Compound & System & Functional & Remark & Mean static k value at fixed strain & Lowest eigenvalue of the clamped static dielectric tensor & Intermediate principal static κ at fixed strain & Largest eigenvalue of the static dielectric tensor at fixed strain \\
\hline
monoclinic (P21/c) HfO2 with Cr on 12.5% of the cation sites and compensating vacancies on 3.12% of the O sites & stress-free, one quasi-random Hf28Cr4O62 cell & LDA & the gap is narrow, which makes responses unsure & 17.0 & 14.6 & 17.8 & 18.7 \\